DFT results

Crystal, System, Functional, Remark, Result
wurtzite AlN with Ga on 4.17% of the cation sites and Gd on 4.17% of the cation sites, "stress-free, one quasi-random Al44Ga2Gd2N48 cell, single domain", r2SCAN meta-GGA, not checked against measurements, "piezoelectric constant e33 1.45 C/m²; piezoelectric constant e31 -0.57 C/m²; piezoelectric constant e15 -0.33 C/m²; piezoelectric constant e31,f of a clamped film -1.01 C/m²"
"Pca2₁ Hf₀.₅Zr₀.₅O₂ with 6.25% Na on cation sites, compensated by vacancies on 4.69% of O sites", "stress-free, one quasi-random Hf15Zr15Na2O61 cell, single domain, axis 1 the long one and 3 along the polarization as counted from fluorite", r2SCAN meta-GGA, not checked against measurements, piezoelectric constant e33 -0.47 C/m²; piezoelectric constant e31 0.66 C/m²; piezoelectric constant e32 -1.58 C/m²; piezoelectric constant e15 0.26 C/m²; piezoelectric constant e24 0.75 C/m²
"Pca2₁ Hf₀.₂₅Zr₀.₇₅O₂ with 6.25% Sr on cation sites, compensated by vacancies on 3.12% of O sites", "stress-free, one quasi-random Zr23Hf7Sr2O62 cell, single domain, axis 1 the long one and 3 along the polarization as counted from fluorite", HSE06 hybrid DFT, not checked against measurements, piezoelectric constant e33 -1.25 C/m²; piezoelectric constant e31 -1.51 C/m²; piezoelectric constant e32 -1.89 C/m²; piezoelectric constant e15 -0.48 C/m²; piezoelectric constant e24 0.44 C/m²
"Y/Mo co-substituted Pca2₁ HfO₂ (Y on 12.5% of cation sites, Mo on 6.25% of cation sites)", "stress-free, one quasi-random Hf26Y4Mo2O64 cell, single domain, axis 1 the long one and 3 along the polarization as counted from fluorite", r2SCAN+rVV10, not checked against measurements, piezoelectric constant e33 -1.67 C/m²; piezoelectric constant e31 -2.09 C/m²; piezoelectric constant e32 -1.63 C/m²; piezoelectric constant e15 -0.31 C/m²; piezoelectric constant e24 0.64 C/m²
"Pca2₁ HfO₂ with 12.5% Sc on cation sites, compensated by vacancies on 3.12% of O sites", "(001) film at 0% biaxial strain, one quasi-random Hf28Sc4O62 cell, single domain, axis 1 the long one and 3 along the polarization as counted from fluorite", r2SCAN meta-GGA, not checked against measurements, piezoelectric constant e33 -0.85 C/m²; piezoelectric constant e31 -1.03 C/m²; piezoelectric constant e32 -1.02 C/m²; piezoelectric constant e15 -0.09 C/m²; piezoelectric constant e24 0.57 C/m²
polar orthorhombic (Pca21) HfO2 with Sc on 12.5% of the cation sites and Mo on 6.25% of the cation sites, "stress-free, one quasi-random Hf26Sc4Mo2O64 cell, single domain, axis 1 the long one and 3 along the polarization as counted from fluorite", DFT (PBEsol), not checked against measurements, piezoelectric constant e33 -1.57 C/m²; piezoelectric constant e31 -2.23 C/m²; piezoelectric constant e32 -1.69 C/m²; piezoelectric constant e15 -0.41 C/m²; piezoelectric constant e24 0.64 C/m²
"layered Y-doped Pca2₁ HfO₂, Y on 6.25% of cation sites filling adjacent cation planes ⊥ b in turn, with compensating vacancies on 1.56% of O sites", "stress-free, Hf30Y2O63 cell, single domain, axis 1 the long one and 3 along the polarization as counted from fluorite", r2SCAN+rVV10, not checked against measurements, piezoelectric constant e33 -1.53 C/m²; piezoelectric constant e31 -1.52 C/m²; piezoelectric constant e32 -1.52 C/m²; piezoelectric constant e15 -0.22 C/m²; piezoelectric constant e24 0.59 C/m²
gadolinium- and titanium-doped Pca2_1 Hf₀.₅Zr₀.₅O₂ with the two dopants on 6.25% and 3.12% of the cation sites respectively and 1.56% of the O sites vacant for charge compensation, "stress-free, one quasi-random Zr15Hf14Gd2TiO63 cell, single domain, axis 1 the long one and 3 along the polarization as counted from fluorite", r2SCAN meta-GGA, not checked against measurements; functionals disagree widely, piezoelectric constant e33 -1.29 C/m²
"polar orthorhombic (Pca21) ZrO2 with Mg on 3.12% of the cation sites, compensating vacancies on 1.56% of the O sites and uncompensated vacancies on 1.56% of the O sites", "stress-free, one quasi-random Zr31MgO62 cell, single domain, axis 1 the long one and 3 along the polarization as counted from fluorite", DFT-LDA, not checked against measurements, piezoelectric constant e33 -1.83 C/m²; piezoelectric constant e31 -0.81 C/m²; piezoelectric constant e32 -1.54 C/m²; piezoelectric constant e15 -0.11 C/m²; piezoelectric constant e24 0.83 C/m²
polar orthorhombic (Pca21) HfO2 with Sc on 12.5% of the cation sites and W on 6.25% of the cation sites, "stress-free, one quasi-random Hf26Sc4W2O64 cell, single domain, axis 1 the long one and 3 along the polarization as counted from fluorite", r2SCAN meta-GGA, not checked against measurements, piezoelectric constant e33 -1.55 C/m²; piezoelectric constant e31 -2.59 C/m²; piezoelectric constant e32 -1.73 C/m²; piezoelectric constant e15 -0.47 C/m²; piezoelectric constant e24 0.53 C/m²
"lanthanum-substituted HfO₂ in the ferroelectric o-phase (Pca21) with a cation doping level of 6.25%, a compensating vacancy concentration of 1.56% of O sites and sequential dopant filling of adjacent (001) cation layers", "stress-free, Hf30La2O63 cell, single domain, axis 1 the long one and 3 along the polarization as counted from fluorite", r2SCAN meta-GGA, not checked against measurements, piezoelectric constant e33 -1.41 C/m²; piezoelectric constant e31 -1.92 C/m²; piezoelectric constant e32 -1.56 C/m²; piezoelectric constant e15 -0.32 C/m²; piezoelectric constant e24 0.63 C/m²
"Sc/Mo co-substituted Pca2₁ HfO₂ (Sc on 6.25% of cation sites, Mo on 3.12% of cation sites)", "stress-free, one quasi-random Hf29Sc2MoO64 cell, single domain, axis 1 the long one and 3 along the polarization as counted from fluorite", HSE06 hybrid DFT, not checked against measurements, piezoelectric constant e33 -1.57 C/m²; piezoelectric constant e31 -2.65 C/m²; piezoelectric constant e32 -1.77 C/m²; piezoelectric constant e15 -0.42 C/m²; piezoelectric constant e24 0.53 C/m²
"Ba/Mo co-substituted Pca2₁ HfO₂ (Ba on 3.12% of cation sites, Mo on 3.12% of cation sites)", "stress-free, one quasi-random Hf30BaMoO64 cell, single domain, axis 1 the long one and 3 along the polarization as counted from fluorite", DFT (PBEsol), not checked against measurements; functionals disagree widely, piezoelectric constant e33 -1.60 C/m²
"Si/Ti co-substituted Pca2₁ ZrO₂ (Si on 3.12% of cation sites, Ti on 3.12% of cation sites)", "stress-free, one quasi-random Zr30SiTiO64 cell, single domain, axis 1 the long one and 3 along the polarization as counted from fluorite", DFT-LDA, not checked against measurements; the polar phase is strongly distorted; functionals disagree widely, piezoelectric constant e33 -3.49 C/m²
polar orthorhombic (Pca21) Hf0.5Zr0.5O2 with Eu on 12.5% of the cation sites and compensating vacancies on 3.12% of the O sites, "stress-free, one quasi-random Hf14Zr14Eu4O62 cell, single domain, axis 1 the long one and 3 along the polarization as counted from fluorite", r2SCAN+rVV10, not checked against measurements, piezoelectric constant e33 -0.88 C/m²; piezoelectric constant e31 -0.19 C/m²; piezoelectric constant e32 -1.19 C/m²; piezoelectric constant e15 0.21 C/m²; piezoelectric constant e24 0.73 C/m²
polar Pca2₁ phase of ZrO₂ doped with C on 1.56% of anion sites and compensated by vacancies on 1.56% of O sites, "stress-free, Zr32CO62 cell, single domain, axis 1 the long one and 3 along the polarization as counted from fluorite", DFT (PBEsol), not checked against measurements, piezoelectric constant e33 -1.13 C/m²; piezoelectric constant e31 -1.14 C/m²; piezoelectric constant e32 -1.48 C/m²; piezoelectric constant e15 -0.13 C/m²; piezoelectric constant e24 0.95 C/m²